[Meep, on r2SCAN] Hf5C4N (space group Immm), gap: HSE06: mask's difference in best focus between two pitches = 5.4 nm, contrast of the mask's dense lines = 98.0 %